Simulation summary

crystal; symmetry; system; method; result; lab value
Sc4GeN3; P63/mmc; Sn substituting for Ge, 1 in 6; r2SCAN+SOC; density of electronic states g(E) within roughly 0.4 eV on either side of the Fermi level 0.188 states/eV per atom; -
ZnHgS2; Pmc21; -; Stillinger-Weber (force field); cell volume per atom 22.3 Å³ per atom; -
PbCdBr2I2; C2/m; -; PET-MAD-S 1.6+D3(BJ) (machine-learned potential); "modulus of rigidity (Hill average) 8.07 GPa; Young's modulus (Voigt–Reuss–Hill average) 20.58 GPa; isotropic Poisson ratio (VRH) 0.276"; -
PtSbAs; P213; (001) surface plane, 15.6 Å thin film; PET-MAD-S 1.6 (machine-learned potential); surface energy 1.02 J m-2; -
Pt4Cu; I4/m; (100) surface plane, 9.1 Å thin film; HSE06; density of electronic states g(E) within roughly 0.2 eV on either side of the Fermi level 0.850 states/eV per atom; -
barium orthovanadate; R-3m; substitutional Ge impurity at the vanadium site (Ge_V), substitution level 1/8; HSE06; "computed maximum bandgap in the neighbourhood of the Fermi energy 4.133 eV; net magnetic moment of the simulation cell (spin only) 1 μB; highest spin magnetic moment among all atomic sites 0.634 μB"; undoped Ba3V2O8 (rhombohedral, R-3m): optical gap = 4.0 eV (fundamental absorption boundary, optical absorption)
CsGaCl3; P-1; (010) surface plane, 13.3 Å thin film; HISS+SOC; E_vac − E_VBM 6.93 eV; -
GdPdBi; -; (110) film, about 12 Å thick; HSE06; computed VBM–CBM gap 0.00 eV; -
Sc5BiSe4; Immm; -; HSE06; density of electronic states g(E) within roughly 0.2 eV on either side of the Fermi level 0.463 states/eV per atom; -
Zn2PbMnO6; R3; -; PBEsol+U; magnetic moment 0.30 μB per atom; -
Rb2LiAlF6; P-3m1; (11-20) surface plane, 5.9 Å thin film; PBEsol; surface energy 0.25 J m-2; -
Ta2MoGe2Si4; C2; (001) surface, 6.6 Å film; HISS+SOC; WF 4.21 eV; -
Mo3VSe8; Pmm2; -; BEEF-vdW; density of electronic states g(E) within roughly 0.4 eV on either side of the Fermi level 0.360 states/eV per atom; -
NbV2Mo; P4/mmm; neutral antisite Nb on the Mo sublattice (Nb_Mo), 32-atom host supercell; r²SCAN; density of electronic states g(E) within roughly 0.4 eV on either side of the Fermi level 1.276 states/eV per atom; -
Ba4Ag2O; P21/m; neutral vacant Ba site (Vac_Ba) (14-fold site), 28-atom host supercell; r²SCAN; density of electronic states g(E) within roughly 0.4 eV on either side of the Fermi level 0.697 states/eV per atom; -
Mg2Cd3Se2Te3; Imm2; (010) surface plane, 8.9 Å thin film; mBEEF; E_vac − E_VBM 5.97 eV; -